DFT results

Formula & Symmetry & System & Functional & Total magnetic moment per atom [Bohr magnetons per atom] \\
\hline
MnFe2Ni9 & P-3m1 & +1.5% uniaxial strain along [1-100] & revPBE & 1.21 \\